Simulation summary

Bi₂MgF₈ [C2/m] / DFT-PBEsol / average electron effective mass 1.40 m_e